compound; case; functional; remark; ΔE_seg for the lowest-energy segregation site, bulk Al3Sc substitutional reference (negative = attractive) [eV]
Si on the Al sublattice at the Σ5 (310)[001] symmetric tilt GB of Cu3Au-type Al3Sc; Γ = 1/1.06 atoms/nm²; DFT-r2SCAN; not checked against measurements; -0.55